Calculated properties

Crystal	Space group	System	Theory	Remark	Result
initially bare β-Si3N4(10-10), after adsorbing 3.0 HF per nm²	-	1.32 nm² cell	r2SCAN+rVV10	a rebuilt layer, which a real surface needn't reach	number of broken back bonds in the cell 3
dehydrated surface of amorphous SiO₂ bearing strained, exposed Si centers and 1.4 free OH groups per square nanometer	-	reaction SiH3Me → SiH2Me* + H* (opening one of the surface's Si-O bonds; SiH3Me = methylsilane), cell footprint 1.45 nm²	rev-vdW-DF2//r2SCAN+rVV10	not checked against measurements; one patch of a glass that a learned potential made; the slab has a lower form	reaction energy (from the separated reactants to the adsorbed products) -1.62 eV
diamond cubic silicon	Fd3̄m	carbon–chlorine complex (C_Si–Clᵢ), ground-state structure at each charge state q	DD-r2SCAN	-	relaxation volume (charge +1, Fermi level at the valence band top) -3.7 Å³; relaxation volume (charge +1, Fermi level at the conduction band bottom) -6.4 Å³; slope of the formation energy with tensile biaxial strain in the (001) plane (charge +1, Fermi level at the valence band top, minimum over orientations) 10 meV/%; slope of the formation energy with tensile biaxial strain in the (001) plane (charge +1, Fermi level at the valence band top, maximum over orientations) 42 meV/%; slope of the formation energy with tensile strain under uniaxial stress along [110] (charge +1, Fermi level at the valence band top, minimum over orientations) -77 meV/%; slope of the formation energy with tensile strain under uniaxial stress along [110] (charge +1, Fermi level at the valence band top, maximum over orientations) 101 meV/%
reduced-density amorphous InGaZnO₄ (ρ = 5.24 g cm⁻³)	-	Ga atom (neighbours O at 1.89, 1.92 and 2.02 Å; H at 1.53 Å; nearest metal In at 3.04 Å; 1.53 Å from the defect) at interstitial H (charge -1; as H on metal; nearest metals Ga at 1.5 Å, Ga at 2.8 Å, Zn at 3.0 Å, Ga at 3.1 Å and Zn at 3.7 Å)	LAK ΔSCF on r2SCAN geometries	not checked against measurements; a learned potential made the glass; usually not the lowest form at this charge; without the cell's charged background, about 0.2 eV higher per unit of positive charge	core-level Ga 2p binding-energy shift (relative to its element's mean in the defect-free film) 0.18 eV
N2O adsorbed on Ru(0001) precovered with 1.9 (EtCp) per nm²	-	1.59 nm² cell	rev-vdW-DF2	-	net Bader charge on the adsorbate -1.31 e; work function change on adsorption 0.07 eV; highest harmonic wavenumber of the adsorbate 862 cm-1
a single Ir adatom on Ir(111) with Ag in a quarter of its top layer	-	-	r2SCAN+rVV10	the added element's arrangement is assumed	distance to the nearest Ir atom (at the easiest hop's saddle) 2.31 Å; height above the clean surface's outermost atom (at the easiest hop's saddle) 1.55 Å; Bader charge (at the easiest hop's saddle) -0.09 e; magnitude of its Hirshfeld spin moment (at the easiest hop's saddle) 1.34 μB
HfO2	Pca21	interstitial Ar	r2SCAN with HSE06 band edges	the carriers may be the host's own; a lower state may be missing; an unsure finite-size correction; a charge may not be stable; the host's gap may be too narrow; the carriers probably lie mostly on the host's atoms; the guest may have taken a host atom's site	transition level above valence band (+4/+3) 0.33 eV; transition level below conduction band (+4/+3) 5.75 eV
clean TiN(100) slab	-	C atom (bonded to H and 2 C; one of 2 alike) of intact adsorbed CoCp(CO)2, surface coverage 0.86 nm⁻²	r2SCAN ΔSCF on r2SCAN+rVV10 geometries	its lab check passed, but had no case like this; partly dissociated, with a bond stretched by over 18%	core-level C 1s binding energy (from the Fermi level, calibrated to one measured line) 283.96 eV
orthorhombic antipolar HfO₂ (space group No. 61, Pbca) containing calcium on 3.12% of its cation sites and charge-balancing oxygen vacancies on 1.56% of its O sites	-	ε_xx = ε_yy = -1% referred to the polar phase's (001) plane, this phase's own lowest-energy orientation, one SQS realization, Hf₃₁CaO₆₃	r2SCAN+rVV10	not checked against measurements	energy relative to the polar Pca21 film -23.0 meV per formula unit
the gas-phase dissociative electron attachment e⁻ + NiCp(OH) → Ni(OH)⁻ + Cp	-	-	B2GP-PLYP-D3(BJ)//ωB97X-D3(BJ)	not checked against measurements; a ground state's spin is unsure	thermochemical threshold energy at 0 K 2.65 eV
Cr on Mo's site in free-standing monolayer MoSi2N4	-	-	dielectric-dependent range-separated hybrid r2SCAN	-	most stable charge with Fermi level in mid gap 0.00 e; highest stable charge 1 e; lowest stable charge -1 e
Mo→Al substitution (Mo in place of Al) at the Σ3 (112)[11̄0] symmetric tilt GB in CsCl-structure NiAl	-	0.80 nm² per solute atom	r2SCAN meta-GGA	not checked against measurements	segregation energy from a substitutional site in bulk NiAl (negative if bound) (most stable site) -0.27 eV
Al-N bond-breaking step in wet etching of AlN (modeled by the Al(OH)₂(H₂O)-NHAl(OH)₂(H₂O) cluster) by liquid water	-	pure-water hydrolysis, 3 explicit water molecules added	ωB97M-V/C-PCM//B3LYP-D4	this method missed its lab check; includes the metal's uptake of water; the metal may hold too few waters; forms with a further bridge, which can be much lower, were left out	Gibbs energy of the reactant complex relative to the separated reactants (25 °C) -19.7 kJ/mol; Gibbs energy of the transition state relative to the separated reactants (Al-N breaks, 25 °C) 38.3 kJ/mol; Gibbs energy of the product complex relative to the separated reactants (25 °C) -57.7 kJ/mol
amorphous In-Zn-O with In:Zn = 1:2	-	Zn atom (bonded to 4 O; 2.23 Å from the defect) at an O vacancy (charge +2; the missing O was bonded to 1 In and 3 Zn; nearest metals Zn at 2.0 Å, Zn at 2.2 Å, In at 2.4 Å, Zn at 2.7 Å and Zn at 3.3 Å)	r2SCAN meta-GGA	not checked against measurements; a learned potential made the glass; includes a lasting rearrangement of the glass; without the cell's charged background, about 0.2 eV higher per unit of positive charge; with the core hole its sign may differ	initial-state Zn 1s binding-energy shift (relative to its element's mean in the defect-free film) 0.12 eV; initial-state Zn 1s binding-energy shift (relative to the same atom without the defect) 0.21 eV
polar orthorhombic (Pca21) Hf0.5Zr0.5O2 with Ti on 6.25% of the cation sites	-	(111) film at -3% biaxial strain, one quasi-random Hf15Zr15Ti2O64 cell, uniform polarization reversal through the tetragonal structure	DFT-LDA	not checked against measurements	switching barrier 32.8 meV per formula unit; energy of the reversed state relative to the start, with the dopants left in place -1.4 meV per formula unit; spontaneous polarization (half the charge switched along c) 63.2 μC/cm²
the reaction MoF4* → MoF3* + F* on Mo(321)	-	-	optB88-vdW//rev-vdW-DF2	the same calculation in rev-vdW-DF2 missed its lab check	activation barrier from the adsorbed reactant 0.14 eV